compound, symmetry, functional, calculated bandgap [eV]
Ga2B2AsBi3, C2, PBEsol, 0.00